With PET-OMAD-S (machine-learned potential), we obtain for Hf4CN2 (Cmme) (remark: without LO-TO splitting) a maximum zone-center phonon frequency (no LO-TO splitting) of 631 cm⁻¹.